{"compound": "zinc-blende GaAs", "system": "gold at the gallium position (Au_Ga), defect charge 0, total spin 1, approximate point group C3v", "method": "DD-PBE0 on HSE06 geometries", "remark": "the ground state is unsure; sensitive to the k-mesh", "total net spin on arsenic atoms [electrons]": 1.43, "total net spin on gold atoms [electrons]": 0.30, "total net spin on gallium atoms [electrons]": 0.27}
{"compound": "α-In2Se3-prototype monolayer AlInSSe2 (top to bottom Se-In-S-Al-Se)", "system": "top-tetrahedral reversed form strained to the lattice of the bottom-tetrahedral polar form", "method": "DFT-PBEsol", "remark": "not checked against measurements", "E − E_polar [meV per 5-atom cell]": 168.60, "vacuum-to-vacuum electrostatic potential step (top minus bottom) [V]": 1.641}
{"compound": "gaseous InCl(PH3)", "system": "name: chloro(phosphine)indium", "method": "binary-encounter-Bethe (BEB) theory on G0W0 levels//ωB97X-D3(BJ)", "remark": "not checked against measurements", "total electron-impact ionization cross section at 10 eV [Å²]": 0.225, "total electron-impact ionization cross section at 12 eV [Å²]": 1.30, "total electron-impact ionization cross section at 15 eV [Å²]": 3.42, "total electron-impact ionization cross section at 20 eV [Å²]": 6.71, "total electron-impact ionization cross section at 30 eV [Å²]": 10.7, "total electron-impact ionization cross section at 50 eV [Å²]": 13.4}
{"compound": "indium zinc oxide (amorphous, 5 In per 1 Zn)", "system": "In atom (bonded to 6 O; 3.95 Å from the defect) at an O vacancy (charge 0; the missing O was bonded to 3 In; nearest metals In at 1.6 Å, In at 1.9 Å, In at 2.1 Å, In at 3.6 Å and In at 3.6 Å)", "method": "DFT-r2SCAN", "remark": "not checked against measurements; a learned potential made the glass; with the core hole its sign may differ", "initial-state ΔBE(In 1s) vs. the In mean in the defect-free film [eV]": -0.16, "initial-state ΔBE(In 1s) vs. the same atom without the defect [eV]": 0.17}
{"compound": "NbAl3", "space_group": "I4/mmm", "system": "interstitial B, under 1 bar each of B2H6 and H2, if no compound forms", "method": "DFT-r2SCAN", "remark": "not checked against measurements", "log10 of the boron solubility (atoms per host atom) at 100 °C": -16.9, "log10 of the boron solubility (atoms per host atom) at 400 °C": -7.3, "log10 of the boron solubility (atoms per host atom) at 800 °C": -2.7}
{"compound": "clean (110) surface of molybdenum", "system": "band of the rock of NH2 bonded to two Mo (one mode per cell) at the reacting site after the step NH3 → NH2* + H* (NH3 dissociates at a bond to H), 1.1 nm² supercell", "method": "DFT-PBEsol", "remark": "not checked against measurements; the product may have lower forms", "surface-normal component of the infrared intensity per cell [km/mol]": 0.0}
{"compound": "the transition state of the gas-phase oxygen transfer Cu(hfac) + N2O → CuO(hfac) + N2", "system": "triplet path, step 2 of 2; hfac: hexafluoroacetylacetonate", "method": "ωB97X-D3(BJ)", "N-O bond length (bond that breaks during the reaction) [Å]": 1.54, "Mayer bond order of the reaction's scissile N–O bond": 0.74, "Cu-O bond distance (bond that forms during the reaction) [Å]": 1.84, "Mayer bond order (MBO) of the Cu–O bond created during the reaction": 0.85}
{"compound": "reaction Zr(N(CH3)2)3(Cp)* + H* → Zr(N(CH3)2)2(Cp)* + HN(CH3)2* on Si-terminated ZrSi2(021) (axes c < a < b)", "method": "harmonic transition-state theory on r2SCAN+rVV10//rev-vdW-DF2", "remark": "the same calculation in rev-vdW-DF2 missed its lab check on barriers; the saddle is only one stage's, and another may be higher; DFT didn't follow the whole path", "log10 of the forward rate coefficient in s⁻¹ per surface site at 200 °C, for unit coverages of the reactants": -3.0, "log10 of the forward rate coefficient in s⁻¹ per surface site at 300 °C, for unit coverages of the reactants": -0.4, "log10 of the forward rate coefficient in s⁻¹ per surface site at 400 °C, for unit coverages of the reactants": 1.3, "log10 of the reverse rate constant in s⁻¹ at 300 °C, per site at unit coverages": -7.4}
{"compound": "the reaction MoOCl4* → MoCl4* + O* on Si-terminated tetragonal MoSi2(112) precovered with 6.5 CH3 per nm²", "system": "1.24 nm² cell", "method": "r2SCAN+rVV10//rev-vdW-DF2", "remark": "the same calculation in rev-vdW-DF2 missed its lab check on clean surfaces' barriers; the layer has a lower arrangement that the search missed; the saddle has no imaginary mode on a rigid slab; the surface itself rearranges; the layer rearranges into a higher form than its reference, and a lower one may exist; may include a further rebuilding of the surface; the clean surface's value is doubtful", "ΔΔE_TS (covered − clean, each vs. gas phase) [eV]": 2.84}
{"compound": "MgZnO2 in space group Pmc2₁ doped to 1.3×10²¹ cm⁻³ with Al on the Zn sublattice (6.25% of sites)", "system": "ordered-alloy model without spin-orbit coupling, periodic arrangement of neutral dopant atoms, undoped bulk r2SCAN cell dimensions", "method": "LAK on r2SCAN geometries", "remark": "the same calculation in HSE06 missed its lab check", "optical mass for E ∥ a in the rigid-band model of the undoped crystal at matched electron density [mₑ]": 0.496, "m_opt,b of the pristine host under rigid-band electron doping to the same carrier concentration [mₑ]": 0.514, "c-axis electron conductivity mass of the pristine host under equivalent rigid-band n-type doping [mₑ]": 0.505}
{"compound": "Si(111), with one H on each top Si atom, after adsorbing 3.5 HCl per nm²", "system": "1.15 nm² cell", "method": "HSE06//r2SCAN+rVV10", "remark": "a rebuilt layer, which a real surface needn't reach; r2SCAN+rVV10 missed its lab check on level shifts", "HOMO level of the slab's upper half relative to vacuum [eV]": -5.70, "lowest unoccupied state in the upper half of the slab, referenced to the vacuum level [eV]": -3.86}
{"compound": "gaseous As(OEt)2", "system": "name: diethoxoarsenic", "method": "binary-encounter-Bethe (BEB) theory on G0W0 levels//ωB97X-D3(BJ)", "remark": "not checked against measurements", "peak position of the electron-impact ionization cross section [eV]": 76}
{"compound": "a single Pt adatom on Cu(110) under 1.5% of biaxial compression", "method": "RPBE", "remark": "the same calculation in r2SCAN+rVV10 missed its lab check on metal adatoms", "atomic adsorption energy with respect to the isolated atom (negative means binding) [eV]": -4.746}
{"compound": "Ru2Al3", "space_group": "No. 139", "system": "vacancy-mediated migration of magnesium, Al-site species + V_Al pair, chemical-potential range cut off by elemental precipitation or spontaneous vacancies, stability against other compounds not imposed", "method": "PBEsol on r2SCAN geometries", "remark": "the same calculation in r2SCAN missed its lab check; an upper bound; diffusion in real samples may be far faster", "diffusion activation energy at the equilibrium vacancy concentration under Ru-rich conditions [eV]": 2.93, "diffusion activation energy at the equilibrium vacancy concentration under Al-rich conditions [eV]": 4.05}
{"compound": "amorphous In-Zn oxide (In:Zn = 1:5)", "system": "Zn atom (neighbours O at 1.91, 1.97, 2.00 and 2.04 Å; nearest metal Zn at 2.66 Å), defect-free, quenched sample 4", "method": "DFT-r2SCAN", "remark": "not checked against measurements; a learned potential made the glass", "initial-state ΔBE(Zn 1s) vs. the Zn mean in the defect-free film [eV]": -0.09}
{"compound": "isolated Mo adatom at the B-type step (triangular microfacet) on Ag(111)", "method": "DFT-PBEsol", "remark": "the same calculation in r2SCAN+rVV10 missed its lab check on barriers; the adatom is metastable, as it's lower once it enters or rearranges the surface", "hopping activation energy on the upper side of the step, on the terrace [eV]": 0.023, "Ea for hopping along the step foot [eV]": 0.320, "step-down diffusion barrier via the hopping mechanism, relative to the upper-edge site [eV]": 0.534, "Schwoebel barrier for hopping over the step edge (descent saddle less terrace saddle) [eV]": 0.513, "step-descent barrier by exchange, from the upper step edge [eV]": 0.078, "Ehrlich–Schwoebel barrier for exchange (step-descent saddle energy minus terrace saddle energy) [eV]": 0.057}
{"compound": "hydroxylated monoclinic HfO2(001), with 7.6 bridging OH per nm², then modified (added HF: 0.9 per nm²)", "system": "recoil ejection of F from the surface, kick along the outward normal to the F atom, which has 1 F-Hf bond to the surface and lies 0.08 Å below the highest atom, 1.06 nm² cell at 0 K", "method": "DFT-r2SCAN", "remark": "on a coarse k-mesh that may miss the band edges", "calculated pre-kick E_gap of the slab [eV]": 4.71}
{"compound": "Pd-doped Ru(10-11) (one substitutional Pd in the topmost layer)", "method": "rev-vdW-DF2", "vertical position of Pd above the clean surface's outermost atoms [Å]": 0.15, "distance of Pd from the ideal lattice position [Å]": 0.16, "shortest Pd–Ru distance [Å]": 2.69, "net Bader charge of Pd [e]": -0.26, "maximum host-atom displacement Δr_max [Å]": 0.06}
{"compound": "reaction Ir(C2H4)2(Cp)* → Ir(C2H4)2* + (Cp)* on Ir(111) precovered with 5.6 CO per nm²", "system": "1.61 nm² surface supercell", "method": "RPBE//rev-vdW-DF2", "remark": "DFT didn't follow the whole path; the reactant is unbound in this method, so this means little", "reaction barrier measured from the adsorbed reactant [eV]": 1.36}
{"compound": "gaseous InCl2(iPr-amd)", "system": "name: dichloro(N,N'-diisopropylacetamidinato)indium", "method": "ωB97M-V//ωB97X-D3(BJ)", "In 5s character of the excess-electron orbital in the relaxed anion [%]": 38, "In 5p character of the excess-electron orbital in the relaxed anion [%]": 24, "Cl 3p character of the excess-electron orbital in the relaxed anion [%]": 19, "N 2p character of the excess-electron orbital in the relaxed anion [%]": 9, "proportion of the additional electron's orbital in the relaxed negative ion not described by the free atoms' occupied shells [%]": 5, "excess-electron orbital RMS radius (optimised anion) [Å]": 2.2}
{"compound": "amorphous Al2O3 on an amorphous InGa3Zn2O8 substrate", "system": "O atom (bonded to 3 Al at 1.78 to 1.83 Å; 4.1 Å from the defect's centre; 2.2 Å into the amorphous Al2O3 from the interface) at Sn on Ga's site with added H (charge 0; 1.1 Å into the amorphous InGa3Zn2O8 from the interface) in a stack", "method": "PBEsol ΔSCF on HSE06 geometries", "remark": "atoms' shifts narrowly missed their lab check; one small model of the interface", "O 1s BE shift (reference: mean peak position inside the amorphous Al2O3, defect absent) [eV]": 0.15, "O 1s initial-state shift with respect to the average binding energy in the interior of the amorphous Al2O3 without the defect [eV]": 0.20, "final-state contribution to the O 1s core-level shift relative to the mean line inside defect-free amorphous Al2O3 [eV]": -0.05}
{"compound": "α-Al2O3", "space_group": "R-3c", "system": "Nb on Al's site, net spin 0 μB at charge +2 and 1 μB at charge +1", "method": "DFT-HSE06", "remark": "such values missed their lab check", "Franck–Condon energy EFC in final charge state +2, from the ground-state geometry of initial charge state +1 [eV]": 1.21, "SHR in charge state +2, from the geometry of charge state +1": 15, "ħΩ (charge +2, +2/+1 configuration coordinate) [meV]": 74, "Franck–Condon energy EFC in final charge state +1, from the ground-state geometry of initial charge state +2 [eV]": 1.24, "SHR in charge state +1, from the geometry of charge state +2": 15, "ħΩ (charge +1, +2/+1 configuration coordinate) [meV]": 73}
{"compound": "amorphous In-Ga-Zn oxide (In:Ga:Zn = 3:1:2)", "system": "O atom (neighbours Zn at 2.04 Å (which has 5 O), In at 2.10 Å (5 O), In at 2.18 Å (5 O), In at 2.28 Å (5 O); 2.36 Å from the defect) at an O vacancy (charge +2; the missing O was bonded to 4 In; nearest metals In at 2.3 Å, In at 2.4 Å, In at 2.5 Å, In at 2.6 Å and Ga at 3.5 Å), 1 eV broadening, energy scale calibrated to ZnO's measured peak", "method": "LAK with a full core hole on r2SCAN geometries", "remark": "such values missed their lab check; a learned potential made the glass", "rising-edge energy at 0.25 Mb in the O K-edge absorption spectrum [eV]": 531.39, "center of mass of the O K-edge XAS spectrum between 528 and 548 eV [eV]": 538.43, "photon energy of the 1st of 5 absorption maxima at the oxygen K edge [eV]": 532.7, "O K-edge absorption peak energy (2nd of 5 peaks) [eV]": 535.7, "O K-edge absorption peak energy (3rd of 5 peaks) [eV]": 538.9, "O K-edge NEXAFS peak position (4th of 5) [eV]": 542.6}
{"compound": "amorphous phase of In-Ga-Zn-O with 1:3:2 cation stoichiometry", "system": "O atom (bonded to 2 In and 1 Ga at 1.85 to 2.16 Å), undefected host, quenched structure no. 8", "method": "HSE06 on r2SCAN geometries", "remark": "such values missed their lab check; a learned potential made the glass", "C_Q(¹⁷O) [MHz]": 5.13}